First-principles data

cubic indium(III) phosphide in F-43m, nearest-neighbor O_P–P_In pair, charge +3, C3v symmetry, local vibrational mode: the highest of 5 found about its light atoms, mainly a stretch of P-O by r2SCAN → harmonic ¹⁶O → ¹⁸O isotope shift for the defect O atom -39.3 1/cm